vdW-DF2 gives Fr4TiSe4 in I-42m, #121 a computed max. energy gap near E_F of 1.979 eV and a computed occupied-unoccupied gap of 1.979 eV. DFT-LDA gives Pd2NiAu in R-3m a DOS within ~0.2 eV of E_F of 1.358 states/eV per atom, a ⟨v_F⟩ of 2.513 10⁵ m/s, a spin polarization near the Fermi level of -70.28 % and a max. atomic spin moment m_s of 0.843 μB. r2SCAN meta-GGA predicts that the neutral Vac_As defect in MgAg2AsS4 in I-4, #82 (32-site supercell) has a DOS within ~0.4 eV of E_F of 0.286 states/eV per atom. vdW-DF-cx gives Rb5Cl4I in I4/mmm, #139 a computed direct gap E_g,dir of 4.183 eV.